Relaxed structures from a DFT study of the C vacancy at the Si core of the basal 90° Shockley partial in SiC (P63mc)

They can include metastable forms and reference structures, such as a clean host or a free molecule. Learned potentials proposed many of the starting structures, and made any amorphous part.

The defect in the dipole's cell (C447Si448, charge -1, net moment 1 μB), relaxed in r2SCAN:
895
Lattice="19.5304 -20.1947 -1.4829 17.7455 20.1947 1.5496 0 0 12.3107" pbc="T T T"
C 7.012 -2.979 -0.084
Si 5.333 -2.253 -0.101
C 19.1 -17.969 -0.023
Si 20.897 -17.345 -0.028
C 20.982 -15.451 -0.006
C 15.689 -15.423 0.001
Si 17.46 -14.801 0
Si 22.774 -14.826 -0.003
C 17.499 -12.907 0.017
C 22.814 -12.921 0.021
Si 15.735 -12.276 0.02
Si 21.041 -12.285 0.021
Si 26.389 -12.314 0.042
C 10.429 -10.416 0.03
C 15.737 -10.396 0.035
C 21.053 -10.39 0.037
C 26.4 -10.398 0.045
Si 13.963 -9.78 0.036
Si 19.274 -9.758 0.039
Si 24.621 -9.746 0.042
C 8.649 -7.952 0.008
C 29.975 -7.83 0.046
Si 10.421 -7.358 0.039
C 31.814 -5.317 0.027
Si 6.936 -4.853 -0.032
Si 28.205 -4.596 0.033
C 33.734 -2.81 0.003
C 28.245 -2.671 0.009
Si 31.96 -2.149 -0.006
Si 26.372 -2.034 -0.021
C 13.943 -7.9 0.051
C 19.253 -7.861 0.054
C 24.619 -7.832 0.051
Si 15.698 -7.258 0.058
Si 21.026 -7.226 0.055
Si 26.404 -7.176 0.052
C 10.414 -5.508 0.061
C 15.647 -5.374 0.079
C 20.973 -5.335 0.07
C 26.397 -5.264 0.054
Si 12.141 -4.82 0.081
Si 17.396 -4.725 0.079
Si 22.745 -4.685 0.07
C 12.085 -2.934 0.127
C 17.281 -2.833 0.099
C 22.627 -2.793 0.09
Si 15.486 -2.218 0.114
Si 20.804 -2.181 0.093
C 15.257 -0.333 0.141
C 20.579 -0.298 0.113
Si 18.776 0.326 0.113
Si 10.322 -2.408 0.154
Si 13.43 0.278 0.191
C 9.898 -0.574 0.45
C 8.31 -0.559 1.1
C 4.437 -2.875 1.45
Si 7.891 -2.392 1.441
C 2.929 -0.317 1.418
C 29.654 -0.202 1.418
Si 4.757 0.293 1.368
C 4.936 2.184 1.432
Si 6.776 2.768 1.438
Si 18.243 -17.332 1.52
C 23.656 -15.471 1.532
C 18.328 -15.439 1.536
Si 14.837 -14.77 1.544
Si 20.108 -14.811 1.537
Si 7.768 -7.351 1.54
C 7.781 -5.494 1.522
C 31.015 -2.766 1.55
Si 2.712 -2.213 1.455
Si 34.668 -2.185 1.537
Si 29.224 -2.055 1.529
C 34.876 -0.291 1.507
Si 36.678 0.333 1.512
Si 31.416 0.383 1.48
C 31.588 2.275 1.532
Si 33.356 2.881 1.533
C 6.819 4.676 1.492
C 12.208 9.776 1.547
Si 10.43 10.437 1.539
Si 15.776 10.409 1.549
C 15.8 12.31 1.53
C 21.1 12.285 1.535
Si 17.584 12.933 1.528
Si 22.872 12.887 1.537
Si 12.242 12.975 1.526
C 17.645 14.826 1.509
C 22.909 14.765 1.513
Si 14.097 15.487 1.507
Si 19.434 15.453 1.503
C 19.554 17.351 1.474
Si 17.808 17.996 1.477
C 14.861 -12.888 1.559
C 20.151 -12.912 1.556
C 25.488 -12.946 1.573
Si 13.092 -12.272 1.561
Si 18.383 -12.281 1.559
Si 23.712 -12.293 1.564
C 13.089 -10.404 1.573
C 18.39 -10.392 1.575
C 23.726 -10.388 1.577
Si 11.313 -9.808 1.571
Si 16.614 -9.764 1.577
Si 21.945 -9.749 1.578
Si 27.292 -9.746 1.587
C 11.303 -7.945 1.579
C 16.591 -7.873 1.594
C 21.935 -7.843 1.591
C 27.299 -7.821 1.59
Si 13.055 -7.299 1.593
Si 18.356 -7.24 1.596
Si 23.717 -7.195 1.59
Si 29.084 -7.175 1.587
C 13.021 -5.424 1.616
C 18.299 -5.352 1.613
C 23.683 -5.293 1.599
C 29.103 -5.252 1.58
Si 9.544 -4.918 1.601
Si 14.755 -4.752 1.622
Si 20.061 -4.708 1.613
Si 30.929 -4.662 1.568
Si 25.469 -4.604 1.581
C 19.941 -2.817 1.629
C 25.402 -2.676 1.573
Si 18.133 -2.2 1.637
Si 23.538 -2.128 1.601
C 23.317 -0.246 1.62
Si 21.467 0.352 1.629
C 10.51 2.085 1.645
C 15.939 2.203 1.64
C 21.252 2.239 1.628
Si 12.304 2.769 1.641
Si 17.703 2.839 1.628
Si 22.983 2.902 1.635
Si 28.164 3.03 1.572
C 12.237 4.672 1.599
C 17.614 4.728 1.604
C 22.917 4.781 1.613
C 28.177 4.878 1.569
Si 8.626 5.287 1.558
Si 14.021 5.331 1.597
Si 19.38 5.368 1.601
Si 24.667 5.43 1.603
Si 29.946 5.451 1.561
C 8.636 7.218 1.551
C 13.992 7.239 1.574
C 19.339 7.261 1.581
C 24.644 7.303 1.584
C 29.954 7.322 1.572
Si 12.204 7.864 1.566
Si 17.559 7.881 1.575
Si 22.87 7.895 1.581
Si 28.179 7.918 1.573
C 17.55 9.773 1.556
C 22.857 9.769 1.564
Si 21.09 10.398 1.556
Si 26.398 10.379 1.57
C 9.559 -3.088 1.664
C 14.653 -2.859 1.651
Si 12.87 -2.261 1.675
C 17.924 -0.314 1.652
Si 16.111 0.309 1.67
C 26.431 2.39 1.669
C 12.578 -0.378 1.757
Si 10.707 0.185 1.888
Si 26.806 0.557 1.917
Si 7.491 0.207 2.748
C 5.618 -0.359 2.879
Si 28.894 0.575 2.935
Si 6.936 -4.853 3.046
C 7.012 -2.979 2.994
Si 5.333 -2.253 2.976
C 32.256 -0.264 3.024
Si 2.069 0.322 2.967
Si 34.04 0.348 3.049
C 7.684 2.105 2.967
C 2.238 2.214 2.989
Si 4.053 2.827 2.979
Si 5.929 5.333 3.033
C 14.977 14.841 3.048
C 20.29 14.809 3.047
Si 22.07 15.423 3.043
Si 16.778 15.467 3.044
C 16.896 17.364 3.022
C 19.102 -17.969 3.057
Si 20.898 -17.345 3.051
C 20.983 -15.45 3.072
C 15.692 -15.421 3.079
Si 17.462 -14.8 3.079
Si 22.774 -14.826 3.075
C 17.5 -12.906 3.096
C 22.814 -12.92 3.098
Si 15.737 -12.274 3.1
Si 21.041 -12.284 3.098
Si 26.388 -12.313 3.119
C 10.429 -10.415 3.109
C 15.737 -10.394 3.114
C 21.054 -10.388 3.113
C 26.399 -10.396 3.122
Si 13.963 -9.779 3.116
Si 19.274 -9.756 3.116
Si 24.621 -9.742 3.119
C 8.649 -7.951 3.086
C 13.943 -7.9 3.13
C 19.255 -7.859 3.131
C 24.619 -7.825 3.128
C 29.977 -7.831 3.127
Si 10.421 -7.358 3.117
Si 15.699 -7.258 3.136
Si 21.03 -7.222 3.132
Si 26.402 -7.164 3.125
C 10.414 -5.508 3.139
C 20.98 -5.33 3.145
C 31.819 -5.321 3.109
C 26.389 -5.239 3.128
Si 22.754 -4.674 3.14
Si 28.188 -4.569 3.11
C 22.65 -2.777 3.147
C 33.745 -2.814 3.084
C 28.186 -2.601 3.088
Si 31.977 -2.15 3.074
C 34.207 2.24 3.069
C 29.039 2.43 3.089
Si 9.544 2.692 3.136
Si 30.782 2.959 3.078
C 9.527 4.626 3.115
C 14.935 4.71 3.142
C 20.276 4.742 3.144
C 25.543 4.839 3.149
C 30.823 4.831 3.094
Si 11.32 5.296 3.128
Si 16.71 5.354 3.137
Si 22.031 5.39 3.146
Si 27.298 5.47 3.112
C 11.31 7.219 3.106
C 16.671 7.253 3.117
C 21.994 7.275 3.125
C 27.294 7.331 3.113
Si 9.53 7.866 3.091
Si 14.885 7.873 3.111
Si 20.22 7.887 3.117
Si 25.519 7.912 3.121
C 9.538 9.787 3.079
C 14.883 9.772 3.091
C 20.207 9.771 3.098
C 25.511 9.775 3.111
Si 13.105 10.417 3.084
Si 18.438 10.406 3.091
Si 23.738 10.387 3.101
C 13.128 12.328 3.068
C 18.458 12.301 3.071
C 23.74 12.261 3.081
Si 14.92 12.946 3.066
Si 20.234 12.92 3.07
C 15.647 -5.374 3.156
Si 12.141 -4.82 3.159
Si 17.397 -4.725 3.156
C 12.085 -2.934 3.204
C 17.281 -2.834 3.174
Si 10.322 -2.408 3.231
Si 15.486 -2.219 3.19
Si 20.817 -2.179 3.16
Si 26.243 -2.05 3.155
C 15.257 -0.333 3.217
C 20.612 -0.296 3.17
Si 18.79 0.326 3.178
Si 24.088 0.383 3.216
C 13.246 2.17 3.192
C 18.608 2.218 3.168
C 23.867 2.272 3.174
Si 15.021 2.818 3.174
Si 20.361 2.853 3.164
Si 25.573 2.973 3.186
Si 13.43 0.278 3.268
C 25.861 -0.213 3.353
C 9.898 -0.574 3.527
C 8.309 -0.559 4.177
Si 4.756 0.293 4.447
C 4.437 -2.874 4.528
Si 7.891 -2.392 4.519
Si 2.712 -2.213 4.533
C 2.928 -0.317 4.497
C 29.665 -0.194 4.472
C 4.936 2.184 4.51
Si 6.776 2.768 4.516
C 18.003 19.893 4.534
Si 18.241 -17.332 4.6
C 23.655 -15.471 4.61
C 18.328 -15.44 4.615
Si 14.83 -14.777 4.62
Si 20.108 -14.811 4.615
C 14.857 -12.893 4.635
C 20.151 -12.912 4.633
Si 13.09 -12.273 4.64
Si 18.383 -12.281 4.637
Si 23.712 -12.292 4.642
Si 7.768 -7.351 4.618
C 7.781 -5.494 4.6
Si 30.928 -4.66 4.644
C 31.008 -2.762 4.621
Si 34.671 -2.185 4.617
Si 29.218 -2.047 4.598
C 34.883 -0.291 4.595
Si 36.681 0.334 4.595
Si 31.433 0.386 4.554
C 31.596 2.278 4.609
Si 33.363 2.883 4.613
Si 28.17 3.027 4.632
C 6.819 4.676 4.57
C 28.179 4.877 4.642
Si 8.626 5.287 4.635
Si 29.948 5.454 4.635
C 8.636 7.219 4.629
C 29.955 7.324 4.648
Si 12.204 7.864 4.643
C 12.208 9.776 4.625
C 17.551 9.772 4.633
C 22.856 9.77 4.643
Si 10.431 10.437 4.618
Si 15.777 10.408 4.627
Si 21.089 10.399 4.634
Si 26.397 10.379 4.648
C 15.801 12.31 4.608
C 21.1 12.286 4.613
Si 17.584 12.933 4.606
Si 22.872 12.888 4.615
Si 12.244 12.973 4.606
C 17.645 14.826 4.587
C 22.909 14.765 4.591
Si 14.102 15.485 4.586
Si 19.435 15.453 4.581
C 19.554 17.351 4.552
Si 17.809 17.997 4.556
C 25.488 -12.945 4.651
C 13.088 -10.406 4.652
C 18.39 -10.392 4.652
C 23.726 -10.387 4.654
Si 11.313 -9.809 4.65
Si 16.615 -9.763 4.656
Si 21.944 -9.75 4.655
Si 27.291 -9.743 4.663
C 11.303 -7.946 4.657
C 16.591 -7.873 4.671
C 21.931 -7.847 4.669
C 27.297 -7.815 4.664
Si 13.055 -7.299 4.671
Si 18.356 -7.239 4.673
Si 23.711 -7.201 4.669
Si 29.082 -7.169 4.661
C 13.021 -5.424 4.694
C 18.301 -5.352 4.69
C 23.671 -5.303 4.679
C 29.098 -5.238 4.651
Si 9.544 -4.918 4.679
Si 14.755 -4.752 4.699
Si 20.063 -4.708 4.687
Si 25.454 -4.633 4.68
C 9.558 -3.087 4.742
C 14.654 -2.859 4.728
C 19.945 -2.815 4.699
C 25.364 -2.738 4.7
Si 18.136 -2.199 4.71
Si 23.505 -2.146 4.703
C 17.93 -0.314 4.719
C 23.238 -0.269 4.744
Si 16.113 0.309 4.742
Si 21.437 0.342 4.724
C 10.51 2.085 4.722
C 15.939 2.202 4.716
C 21.25 2.233 4.707
C 26.434 2.394 4.726
Si 12.304 2.769 4.719
Si 17.703 2.838 4.704
Si 22.991 2.878 4.71
C 12.237 4.672 4.676
C 17.614 4.728 4.68
C 22.919 4.765 4.686
Si 14.021 5.331 4.675
Si 19.38 5.367 4.678
Si 24.663 5.432 4.684
C 13.992 7.239 4.652
C 19.339 7.261 4.658
C 24.641 7.304 4.664
Si 17.559 7.881 4.653
Si 22.869 7.897 4.66
Si 28.179 7.921 4.653
Si 12.87 -2.261 4.752
C 12.578 -0.378 4.834
Si 26.638 0.546 4.938
Si 10.707 0.185 4.966
Si 7.492 0.207 5.825
Si 28.83 0.547 5.941
C 5.619 -0.36 5.956
Si 2.068 0.322 6.047
C 7.684 2.105 6.045
C 19.098 -17.97 6.137
Si 20.896 -17.345 6.13
Si 6.936 -4.853 6.124
C 7.012 -2.979 6.071
Si 5.333 -2.253 6.054
C 32.242 -0.263 6.108
Si 34.033 0.349 6.132
C 2.238 2.214 6.068
Si 4.053 2.827 6.058
Si 5.929 5.333 6.11
C 13.129 12.327 6.147
C 18.458 12.301 6.149
Si 14.921 12.945 6.145
Si 20.234 12.92 6.148
C 14.979 14.84 6.128
C 20.289 14.809 6.125
Si 22.07 15.423 6.121
Si 16.779 15.466 6.123
C 16.898 17.363 6.101
C 20.981 -15.451 6.15
C 15.685 -15.425 6.156
Si 17.458 -14.802 6.157
Si 22.774 -14.826 6.153
C 17.498 -12.908 6.173
C 22.814 -12.921 6.175
Si 15.734 -12.277 6.177
Si 21.041 -12.285 6.176
Si 26.388 -12.313 6.196
C 10.429 -10.419 6.187
C 15.737 -10.397 6.191
C 21.053 -10.39 6.191
C 26.399 -10.396 6.199
Si 13.963 -9.781 6.194
Si 19.273 -9.758 6.194
Si 24.62 -9.745 6.196
C 8.649 -7.952 6.163
C 13.943 -7.901 6.208
C 19.252 -7.862 6.209
C 24.617 -7.829 6.206
C 29.975 -7.827 6.201
Si 10.422 -7.359 6.195
Si 15.699 -7.258 6.213
Si 21.025 -7.227 6.21
Si 26.402 -7.174 6.206
C 10.414 -5.508 6.217
C 15.648 -5.374 6.233
C 20.972 -5.336 6.224
C 26.387 -5.258 6.212
C 31.816 -5.319 6.186
Si 12.141 -4.82 6.237
Si 17.397 -4.725 6.233
Si 22.743 -4.687 6.224
Si 28.182 -4.574 6.186
C 17.283 -2.833 6.25
C 22.624 -2.796 6.237
C 33.738 -2.812 6.16
C 28.174 -2.604 6.161
Si 20.8 -2.183 6.243
Si 31.967 -2.15 6.153
C 18.604 2.217 6.245
C 34.205 2.24 6.15
C 29.006 2.396 6.154
Si 9.544 2.692 6.213
Si 20.358 2.853 6.241
Si 30.763 2.942 6.151
C 9.527 4.626 6.192
C 14.935 4.71 6.219
C 20.274 4.741 6.22
C 25.544 4.83 6.225
C 30.811 4.817 6.169
Si 11.32 5.296 6.206
Si 16.71 5.354 6.214
Si 22.031 5.383 6.22
Si 27.298 5.463 6.189
C 11.31 7.22 6.184
C 16.671 7.253 6.194
C 21.995 7.27 6.201
C 27.294 7.326 6.191
Si 9.53 7.866 6.168
Si 14.885 7.873 6.188
Si 20.22 7.885 6.195
Si 25.519 7.909 6.2
C 9.537 9.787 6.156
C 14.883 9.772 6.169
C 20.207 9.77 6.176
C 25.511 9.773 6.189
Si 13.106 10.416 6.162
Si 18.439 10.405 6.169
Si 23.739 10.386 6.179
C 23.74 12.261 6.159
C 12.085 -2.934 6.282
Si 10.322 -2.408 6.309
Si 15.487 -2.218 6.267
Si 26.225 -2.071 6.257
C 15.258 -0.333 6.292
C 20.573 -0.3 6.254
Si 13.431 0.278 6.344
Si 18.773 0.324 6.258
Si 24.052 0.369 6.313
C 13.245 2.17 6.269
C 23.864 2.262 6.255
Si 15.02 2.818 6.251
Si 25.571 2.964 6.263
C 25.846 -0.219 6.443
C 9.898 -0.574 6.605
C 8.31 -0.559 7.255
C 29.598 -0.195 7.53
Si 4.757 0.293 7.524
C 4.437 -2.875 7.606
Si 7.891 -2.392 7.597
Si 2.712 -2.213 7.611
C 2.93 -0.317 7.575
Si 31.387 0.385 7.626
C 4.936 2.184 7.588
Si 6.777 2.768 7.593
C 6.819 4.676 7.648
C 19.554 17.351 7.63
Si 17.809 17.997 7.635
C 18.002 19.893 7.617
Si 18.233 -17.335 7.678
C 23.655 -15.471 7.687
C 18.323 -15.442 7.693
Si 14.824 -14.782 7.699
Si 20.105 -14.813 7.692
C 14.854 -12.897 7.713
C 20.15 -12.913 7.711
C 25.488 -12.946 7.728
Si 13.087 -12.279 7.718
Si 18.381 -12.283 7.715
Si 23.712 -12.294 7.719
C 13.088 -10.41 7.729
C 18.389 -10.394 7.73
C 23.725 -10.39 7.732
Si 11.313 -9.81 7.727
Si 16.614 -9.765 7.733
Si 21.943 -9.753 7.733
Si 27.292 -9.747 7.741
C 11.304 -7.947 7.734
C 16.59 -7.875 7.749
C 21.928 -7.851 7.747
C 27.298 -7.824 7.742
Si 7.768 -7.352 7.696
Si 13.056 -7.299 7.748
Si 23.708 -7.208 7.748
Si 29.08 -7.171 7.738
C 7.781 -5.495 7.677
C 29.094 -5.24 7.727
Si 30.923 -4.66 7.721
C 30.996 -2.761 7.697
Si 34.665 -2.184 7.695
Si 29.198 -2.053 7.677
C 34.866 -0.29 7.679
Si 36.673 0.334 7.676
C 31.578 2.273 7.685
Si 33.35 2.88 7.689
Si 28.156 3.008 7.712
C 28.174 4.861 7.718
Si 8.626 5.287 7.713
Si 29.942 5.444 7.713
C 8.636 7.218 7.706
C 13.992 7.239 7.73
C 19.338 7.261 7.735
C 24.643 7.295 7.743
C 29.952 7.316 7.725
Si 12.204 7.864 7.721
Si 17.559 7.881 7.73
Si 22.871 7.893 7.736
Si 28.177 7.914 7.732
C 12.207 9.777 7.703
C 17.551 9.772 7.711
C 22.858 9.767 7.719
Si 10.43 10.438 7.694
Si 15.777 10.408 7.705
Si 21.09 10.397 7.712
Si 26.398 10.377 7.726
C 15.801 12.31 7.687
C 21.101 12.285 7.691
Si 17.585 12.933 7.685
Si 22.873 12.887 7.692
Si 12.243 12.975 7.683
C 17.645 14.826 7.665
C 22.909 14.764 7.669
Si 14.099 15.486 7.663
Si 19.435 15.453 7.66
Si 18.354 -7.241 7.751
C 13.021 -5.424 7.771
C 18.298 -5.353 7.768
C 23.665 -5.313 7.76
Si 9.544 -4.918 7.757
Si 14.756 -4.752 7.777
Si 20.058 -4.71 7.768
Si 25.447 -4.65 7.759
C 9.559 -3.088 7.819
C 14.655 -2.858 7.805
C 19.937 -2.818 7.782
C 25.344 -2.76 7.775
Si 12.871 -2.26 7.83
Si 18.13 -2.199 7.79
Si 23.485 -2.155 7.784
C 17.918 -0.314 7.801
C 23.189 -0.28 7.818
Si 16.108 0.309 7.822
Si 21.406 0.339 7.799
C 10.51 2.084 7.8
C 15.936 2.202 7.794
C 21.243 2.233 7.783
C 26.42 2.379 7.807
Si 12.305 2.769 7.796
Si 17.7 2.838 7.781
Si 22.986 2.876 7.789
C 12.237 4.672 7.754
C 17.613 4.728 7.758
C 22.917 4.763 7.763
Si 14.021 5.331 7.752
Si 19.378 5.367 7.755
Si 24.666 5.418 7.766
C 12.58 -0.377 7.911
Si 10.708 0.185 8.043
Si 26.588 0.53 8.077
Si 7.492 0.207 8.903
C 5.62 -0.36 9.034
Si 28.769 0.539 9.032
C 7.012 -2.979 9.149
Si 5.333 -2.253 9.132
Si 2.069 0.321 9.123
C 7.685 2.105 9.122
C 2.238 2.213 9.145
Si 4.053 2.826 9.135
C 19.098 -17.97 9.211
Si 20.896 -17.346 9.205
C 20.981 -15.451 9.227
C 15.68 -15.429 9.235
Si 17.454 -14.805 9.235
Si 22.774 -14.827 9.23
C 8.649 -7.953 9.24
Si 6.936 -4.853 9.201
C 33.73 -2.807 9.236
C 28.159 -2.612 9.24
Si 31.954 -2.149 9.23
C 32.184 -0.259 9.195
Si 34.002 0.349 9.214
C 34.191 2.238 9.228
C 28.994 2.383 9.231
Si 30.747 2.935 9.23
C 30.804 4.81 9.247
Si 5.929 5.333 9.188
Si 9.53 7.865 9.245
C 9.537 9.785 9.233
C 14.883 9.772 9.247
Si 13.105 10.417 9.24
Si 18.438 10.405 9.247
C 13.128 12.328 9.224
C 18.458 12.301 9.227
C 23.741 12.259 9.236
Si 14.92 12.946 9.222
Si 20.235 12.919 9.225
C 14.977 14.842 9.206
C 20.29 14.809 9.203
Si 22.071 15.423 9.199
Si 16.777 15.467 9.201
C 16.894 17.365 9.179
C 17.497 -12.909 9.251
C 22.814 -12.922 9.253
Si 15.732 -12.28 9.255
Si 21.04 -12.286 9.253
Si 26.389 -12.314 9.274
C 10.429 -10.419 9.262
C 15.736 -10.398 9.269
C 21.052 -10.392 9.268
C 26.4 -10.399 9.277
Si 13.963 -9.781 9.27
Si 19.273 -9.759 9.271
Si 24.619 -9.748 9.274
C 13.943 -7.901 9.285
C 19.251 -7.863 9.287
C 24.616 -7.835 9.284
C 29.976 -7.832 9.277
Si 10.422 -7.359 9.272
Si 15.698 -7.258 9.291
Si 21.024 -7.229 9.289
Si 26.402 -7.182 9.284
C 10.414 -5.508 9.294
C 15.647 -5.374 9.311
C 20.97 -5.338 9.303
C 26.385 -5.271 9.288
C 31.814 -5.318 9.262
Si 12.141 -4.82 9.314
Si 17.396 -4.725 9.312
Si 22.742 -4.691 9.306
Si 28.176 -4.579 9.264
C 17.281 -2.833 9.331
C 22.62 -2.797 9.323
Si 15.486 -2.218 9.346
Si 20.796 -2.182 9.324
Si 26.187 -2.086 9.329
C 20.559 -0.3 9.336
Si 18.765 0.324 9.339
C 13.245 2.17 9.348
C 18.6 2.218 9.323
C 23.85 2.257 9.333
Si 9.545 2.692 9.291
Si 15.02 2.818 9.33
Si 20.353 2.854 9.317
C 9.528 4.625 9.27
C 14.935 4.71 9.297
C 20.272 4.742 9.297
C 25.543 4.808 9.309
Si 11.321 5.296 9.284
Si 16.71 5.354 9.293
Si 22.028 5.39 9.293
Si 27.296 5.444 9.272
C 11.311 7.219 9.262
C 16.671 7.253 9.272
C 21.993 7.274 9.276
C 27.294 7.314 9.269
Si 14.885 7.873 9.266
Si 20.219 7.886 9.271
Si 25.521 7.905 9.277
C 20.207 9.77 9.253
C 25.512 9.77 9.266
Si 23.74 10.384 9.256
C 12.086 -2.934 9.359
Si 10.322 -2.408 9.387
C 15.257 -0.333 9.373
Si 13.43 0.278 9.423
Si 24.004 0.357 9.373
Si 25.574 2.924 9.365
C 25.745 -0.259 9.521
C 9.899 -0.575 9.683
C 8.31 -0.559 10.333
Si 4.758 0.293 10.601
C 4.437 -2.875 10.683
Si 7.891 -2.392 10.674
Si 2.712 -2.213 10.688
C 2.93 -0.318 10.651
C 34.87 -0.291 10.744
C 29.464 -0.176 10.67
Si 36.674 0.333 10.747
Si 31.323 0.391 10.728
C 4.937 2.184 10.665
Si 6.777 2.768 10.671
C 6.819 4.676 10.725
C 17.645 14.826 10.742
C 22.909 14.764 10.746
Si 14.096 15.488 10.74
Si 19.434 15.453 10.737
C 19.554 17.35 10.707
Si 17.808 17.997 10.712
C 18.004 19.892 10.691
Si 18.237 -17.334 10.752
C 23.655 -15.471 10.765
C 18.325 -15.442 10.769
Si 14.822 -14.785 10.777
Si 20.106 -14.812 10.769
C 14.853 -12.898 10.791
C 20.15 -12.913 10.789
C 25.488 -12.946 10.806
Si 13.087 -12.277 10.793
Si 18.381 -12.283 10.792
Si 23.712 -12.294 10.797
C 13.088 -10.408 10.805
C 18.389 -10.393 10.807
C 23.725 -10.39 10.81
Si 11.313 -9.81 10.804
Si 16.614 -9.764 10.81
Si 21.942 -9.754 10.811
Si 27.292 -9.748 10.819
C 11.303 -7.946 10.812
C 16.59 -7.874 10.827
C 21.927 -7.854 10.824
C 27.298 -7.825 10.821
Si 7.768 -7.352 10.773
Si 13.055 -7.299 10.825
Si 18.355 -7.241 10.829
Si 23.706 -7.212 10.826
Si 29.082 -7.176 10.813
C 7.781 -5.495 10.755
C 13.021 -5.424 10.849
C 18.298 -5.353 10.846
C 23.662 -5.323 10.839
C 29.099 -5.254 10.799
Si 9.544 -4.918 10.834
Si 20.059 -4.71 10.847
Si 25.445 -4.662 10.836
Si 30.921 -4.657 10.796
C 25.342 -2.793 10.848
C 30.994 -2.753 10.77
Si 34.664 -2.184 10.77
Si 29.188 -2.059 10.759
C 31.559 2.273 10.768
Si 33.339 2.876 10.769
Si 28.134 2.958 10.801
C 12.237 4.671 10.832
C 17.614 4.728 10.836
C 22.912 4.78 10.834
C 28.168 4.833 10.801
Si 8.626 5.287 10.791
Si 14.021 5.331 10.83
Si 19.379 5.368 10.833
Si 24.666 5.423 10.839
Si 29.934 5.431 10.793
C 8.636 7.218 10.784
C 13.992 7.239 10.808
C 19.339 7.261 10.813
C 24.643 7.298 10.818
C 29.949 7.308 10.804
Si 12.205 7.864 10.799
Si 17.559 7.881 10.808
Si 22.87 7.893 10.813
Si 28.178 7.913 10.807
C 12.208 9.776 10.78
C 17.55 9.773 10.789
C 22.857 9.767 10.797
Si 10.431 10.436 10.771
Si 15.776 10.409 10.782
Si 21.09 10.398 10.789
Si 26.398 10.377 10.803
C 15.801 12.31 10.764
C 21.101 12.285 10.768
Si 17.584 12.933 10.762
Si 22.873 12.887 10.77
Si 12.242 12.975 10.76
Si 14.755 -4.752 10.855
C 9.559 -3.088 10.897
C 14.654 -2.859 10.884
C 19.938 -2.817 10.864
Si 12.871 -2.261 10.908
Si 18.131 -2.199 10.871
Si 23.495 -2.154 10.866
C 17.921 -0.313 10.886
C 23.17 -0.276 10.894
Si 16.11 0.31 10.903
Si 21.401 0.341 10.878
C 10.51 2.084 10.878
C 15.937 2.203 10.873
C 21.238 2.236 10.859
C 26.425 2.288 10.902
Si 12.305 2.769 10.874
Si 17.701 2.838 10.861
Si 22.972 2.902 10.855
C 12.579 -0.377 10.99
Si 10.707 0.185 11.121
Si 26.307 0.242 11.364
Si 7.492 0.207 11.98
C 5.619 -0.36 12.111
C 32.217 -0.262 12.246
Si 2.069 0.321 12.199
C 7.684 2.105 12.2
C 2.238 2.213 12.221
Si 4.053 2.826 12.212
Si 34.018 0.348 12.276
Si 28.674 0.516 12.274
C 34.198 2.238 12.3
C 28.979 2.368 12.337
Si 30.737 2.924 12.317
C 9.527 4.625 12.348
C 30.801 4.805 12.33
Si 5.929 5.333 12.265
Si 27.3 5.457 12.341
C 11.311 7.219 12.339
C 16.671 7.253 12.35
C 27.296 7.323 12.344
Si 9.531 7.865 12.323
Si 14.885 7.873 12.344
Si 20.22 7.886 12.35
C 9.538 9.785 12.311
C 14.883 9.772 12.324
C 20.207 9.771 12.331
C 25.512 9.772 12.343
Si 13.105 10.417 12.317
Si 18.438 10.405 12.324
Si 23.739 10.385 12.334
C 13.128 12.328 12.301
C 18.458 12.301 12.304
C 23.74 12.26 12.314
Si 14.919 12.946 12.299
Si 20.235 12.919 12.303
C 14.976 14.843 12.282
C 20.29 14.809 12.28
Si 22.07 15.423 12.276
Si 16.777 15.467 12.278
C 16.893 17.365 12.255
Si 24.08 0.485 12.355
C 13.246 2.17 12.426
C 18.605 2.218 12.403
C 23.834 2.339 12.401
Si 9.545 2.692 12.369
Si 15.021 2.818 12.408
Si 20.358 2.856 12.397
Si 25.584 2.949 12.409
C 14.935 4.71 12.375
C 20.274 4.743 12.377
C 25.549 4.825 12.38
Si 11.32 5.296 12.361
Si 16.71 5.354 12.371
Si 22.03 5.389 12.375
C 21.994 7.274 12.356
Si 25.521 7.909 12.352
C 18.003 19.892 13.765
